[r2SCAN] AlOs in Pm-3m, No. 221, Pt_Os defect: Bader charge on Pt = -2.06 e, local magnetic moment on Pt = 0 μB, relaxation volume ΔV_rel = 0.9 Å3, closest Pt-Al contact = 2.63 Å, closest Pt-Os contact = 3.00 Å
[harmonic transition-state theory on r²SCAN+rVV10//rev-vdW-DF2] reaction NbI5* → NbI4* + I* on Si-terminated NbSi2(10-12) precovered with 6.5 CH3 per nm², 1.53 nm² cell (remark: the same calculation in rev-vdW-DF2 missed its lab check on clean surfaces' barriers; the barrier may be far too high, as the path may not begin at the reactant's lowest pose; the surface itself rearranges; the layer rearranges into a higher form than its reference, and a lower one may exist; may include a further rebuilding of the surface; may be too fast, as any rise to the separated fragments isn't counted): log10 of the probability of reaction per impinging gas molecule at 300 °C, provided the layer does not block it = -15.5
[r²SCAN+rVV10//rev-vdW-DF2] BOC(CH3)(CHC(CH3)(O))* → acac* + B* on the Mo(111) surface, acac: acetylacetonate (remark: not checked against measurements): ΔrE for separately adsorbed species = -0.24 eV
[r²SCAN+rVV10] initially bare Ir(100), after adsorbing 3.4 N per nm², 1.18 nm² cell (remark: a rebuilt layer, which a real surface needn't reach; from a provisional projection): initial-state average ICOHP of the back bonds to Ir left unbroken, for surface Ir that gains 1 added N neighbours = -1.62 eV, mean ICOHP of the intact Ir–Ir back bonds after modification, for surface Ir bonded to 1 added N = -1.36 eV
[ωB97M-V//r²SCAN+rVV10] W(CO)6 adsorbed on hydroxylated monoclinic HfO2(001), with 7.6 bridging OH per nm², coverage 0.95 per nm², intact (remark: not checked against measurements): E_ads (negative for stable adsorption) = -0.81 eV
[HISS + one-dimensional multiphonon theory with HSE06 coupling] MgO, H_i defect, net spin 1 μB at charge 0 and 0 μB at charge -1 (remark: one charge is never the lowest (negative U); such values missed their lab check badly, and real capture can be far faster): electron capture cross section by direct multiphonon emission at 300 K for the defect in charge state 0 = 1.7e-14 cm²
[PBEsol on rescaled r²SCAN geometries (VASP)] Ag in Fm-3m, No. 225, palladium on a silver site at a coherent twin boundary (CTB) on (111) (remark: not checked against measurements): E_seg at the site nearest the fault plane, negative for binding = 0.020 eV, ΔE_seg (most favorable site near the fault, negative = segregation favored) = 0.010 eV
[r²SCAN+rVV10] shorted metal-ferroelectric-metal structure of Pca2_1 HfO2(001) with Ti-terminated TiB2(0001) as top and bottom electrodes, 8 cation planes thick, AlB2-type TiB2 strained to fit the film, abrupt single-domain model, polarization counted from cubic fluorite (remark: this method missed its lab check; includes any change in the interface's bonding): switching-induced shift of the electron injection barrier (P away from minus toward the electrode) = 0.43 eV, λ_eff = 0.038 Å
[PBEsol on r²SCAN geometries] Si2Zr in Cmcm, No. 63, K_Zr defect (remark: not checked against measurements): K impurity formation energy, referenced to bulk K and bulk Zr = 5.07 eV
[HSE06 on r²SCAN geometries] indium gallium oxide (amorphous, 1 In per 5 Ga), O atom (bonded to 1 In and 2 Ga; 2.39 Å from the defect) at interstitial H (charge -1; as a hydroxyl; nearest metals Ga at 2.6 Å, Ga at 2.6 Å, Ga at 2.7 Å, Ga at 2.8 Å and Ga at 3.0 Å) (remark: such values missed their lab check; a learned potential made the glass; metals trap two of the electrons, and in HSE06 such forms are almost never as stable as charge +1; includes a lasting rearrangement of the glass): ¹⁷O C_Q = 6.01 MHz
[HSE06 on r²SCAN geometries] amorphous In2O3, In atom (bonded to 6 O at 2.18 to 2.30 Å), defect-free, quenched sample 6 (remark: such values missed their lab check, which had only other elements; a learned potential made the glass): C_Q (e²qQ/h) of ¹¹⁵In = 130 MHz
[r2SCAN] amorphous In-Ga oxide (In:Ga = 1:2), O atom (bonded to 2 In and 1 Ga; 3.39 Å from the defect) at interstitial H (charge -1; as a hydroxyl; nearest metals Ga at 2.4 Å, Ga at 2.5 Å, Ga at 2.6 Å, Ga at 2.6 Å and In at 2.8 Å) (remark: not checked against measurements; a learned potential made the glass; metals trap two of the electrons, and in HSE06 such forms are almost never as stable as charge +1; includes a lasting rearrangement of the glass; without the cell's charged background, about 0.2 eV higher per unit of positive charge; with the core hole its sign may differ): initial-state oxygen 1s core-electron binding energy minus its mean value in the film without defects = -0.56 eV, change in the atom's initial-state O 1s binding energy on introducing the defect = -0.10 eV
[PBEsol ΔSCF on r²SCAN+rVV10 geometries] fluorine-terminated (101) surface of α-cristobalite SiO2 with 4.9 F atoms/nm², surface F atom (bonded to C of the adsorbate; 0.3 Å above the adsorbate-free surface's top heavy atom) beside reacted CF2 (turned into CF3 (with F from the slab, on Si)), coverage 0.61 per nm² (remark: its lab check passed, but had no case like this; other products may be lower): F 1s binding energy (referenced to the vacuum level of the adsorbate-free surface, calibrated to one measured line) = 693.58 eV
[ωB97M-V//r²SCAN+rVV10] MgCp2 adsorbed on 4H-SiC(0001), with one H on each top Si atom, coverage 1.02 per nm², intact (remark: not checked against measurements): E_ads (negative for stable adsorption) = -0.47 eV
[rev-vdW-DF2 on r²SCAN+rVV10 geometries] a-SiOC (9 at.% C, H-free, Si42C10O64 supercell), reaction Si-C + CH3OH → Si-OCH3 + H-C of one molecule with one Si-C bond, at one 1.92 Å bond picked as typical, with the attacked Si bonded to 2 O and 2 C, and the leaving C to 4 Si at angles of 100°, 110° and 113° to the bond (remark: not checked against measurements; the glass is a bond-switching model): insertion energy of the intact molecule from the gas phase to a site beside the bond in the empty glass = -0.56 eV
[r²SCAN-D4/SMD//B3LYP-D4] the aqueous cleavage of the Si-C bond of SiF3-CH=CH2 (a cluster model of a low-k film, as made or after a plasma) by OH⁻, 3 further explicit waters, etchant at 1 mol/L, associative path (remark: this method missed its lab check; no saddle was found, so a constrained structure stands in for it; in ωB97M-V/SMD it lies below a neighboring minimum, so is no barrier from that side): free energy of TS1 (Si–O formation with H transfer) relative to the isolated reactants at 25 °C = 30.5 kJ/mol
[r²SCAN+rVV10] clean copper (100) surface, reaction H2O → OH* + H* (dissociative adsorption), 1.01 nm² cell: Bader charge on the reacting O atom in the transition state = -1.14 e, Bader charge on the reacting H atom in the transition state = 0.12 e
[r2SCAN] amorphous In-Ga-Zn oxide (In:Ga:Zn = 5:1:3), Zn atom (bonded to 4 O; 3.28 Å from the defect) at an O vacancy with one H 2.4 Å away (charge -1; as H on metal; the missing O was bonded to 2 In, 1 Ga and 1 Zn; the metals nearest to the vacant site are In at 1.5 Å, In at 1.8 Å, Zn at 2.6 Å, Ga at 2.9 Å and Zn at 3.7 Å) (remark: not checked against measurements; a learned potential made the glass; it may ionize in a larger cell; metals trap two of the electrons, and in HSE06 such forms are almost never as stable as charge +1; without the cell's charged background, about 0.2 eV higher per unit of positive charge; with the core hole its sign may differ): initial-state zinc 1s core-electron binding energy minus its mean value in the film without defects = -0.22 eV, change in the atom's initial-state Zn 1s binding energy on introducing the defect = -0.40 eV
[RPBE//rev-vdW-DF2] reaction Ni(iPr-dad)2* → Ni(CH3CH(CH3)NCHCHNC(CH3)CH3)(iPr-dad)* + H* on Ni/Si-terminated NiSi(111) precovered with 0.6 iPr-dad per nm², 1.54 nm² cell, iPr-dad: 1,4-diisopropyl-1,4-diazabutadiene (remark: any barrier to entering the layer is left out): ETS − E(gas-phase reactant) = 2.09 eV
[LC-ωPBE-D3(BJ)/SMD//B3LYP-D4] Si–Ge bond scission in aqueous SiH(GeH3)(OH)-GeH3, a molecular model of SiGe, by H2O with the aid of H3PO4, 3 further explicit waters, etchant at 1 mol/L, direct path with no adduct (remark: this method missed its lab check; the change with temperature is unreliable; ωB97M-V's barriers for Ge and SiGe are far above those from measured etch rates): common logarithm of the transition-state theory (TST) rate per bond per second in 1 molar etchant at 80 °C = -5.1, common logarithm of the transition-state theory (TST) rate per bond per second in 1 molar etchant at 160 °C = -3.8
[HSE06 on r²SCAN geometries] indium zinc oxide (amorphous, 1 In per 1 Zn), O atom (bonded to 2 In and 1 Zn; to 3 In and 1 Zn without the defect; 2.91 Å from the defect) at an O vacancy holding two H (charge 0; as two H on metals; the missing O was bonded to 3 In; nearest metals In at 1.9 Å, In at 2.3 Å, In at 2.4 Å, Zn at 3.2 Å and Zn at 3.3 Å) (remark: such values missed their lab check; a learned potential made the glass; includes a lasting rearrangement of the glass): ¹⁷O C_Q = 1.52 MHz
[r²SCAN+rVV10 on rev-vdW-DF2 geometries] (110) face of Si with one Si–H bond per top-layer atom, ordered monolayer of the alkene C10H20 (Si-H* + R-CH=CH2 → Si-CH2CH2R*, R = octyl), 4.79 molecules per nm², 2 per cell (remark: not checked against measurements): monolayer formation energy per molecule from the uncoated substrate and the vapor (negative values favorable) = -1.99 eV
[r²SCAN ΔSCF on r²SCAN+rVV10 geometries] clean β-Si3N4(10-10) surface, surface Si atom (bonded to 3 N, and to Cl of the adsorbate; 0.4 Å above the adsorbate-free surface's top heavy atom; Si-N 1.69 to 1.76 Å, Si-adsorbate Cl 2.04 Å; one of 2 alike) beside reacted ZrCl4 (split into Cl2Zr (on N and Si) and 2 × Cl (on Si)), coverage 0.76 per nm² (remark: its lab check passed, but had no case like this; other products may be lower): Si 2p3/2 binding energy (referenced to the vacuum level of the adsorbate-free surface, calibrated to one measured line) = 107.99 eV, XPS chemical shift of Si 2p3/2 from the substrate component = 0.60 eV, Si 2p3/2 XPS shift due to initial-state effects, measured from the substrate's own peak = 0.51 eV, ΔBE_final(Si 2p3/2) vs. substrate peak = 0.09 eV
[transition-state theory on r²SCAN+rVV10] a-TiSi2O6, one H2O molecule, at one cell's bottleneck, in a ring of 1 Ti, 5 Si and 6 O atoms, centred 1.7 Å from the nearest atom of the undisturbed glass, closest contact H to O 1.68 Å (remark: not checked against measurements; a learned potential made the glass; uncertain by an order of magnitude or more; a real film may be far more permeable): base-10 logarithm of the gas permeability of that cell in mol/(m·s·Pa) at 200 °C in the dilute limit = -19.7, base-10 logarithm of the gas permeability of that cell in mol/(m·s·Pa) at 400 °C in the dilute limit = -18.5, base-10 logarithm of the gas permeability of that cell in mol/(m·s·Pa) at 900 °C in the dilute limit = -17.2